Computed values

OFR2 predicts that Mg2B (space group R-3m, no. 166) has a heat of formation of -0.07 eV per atom.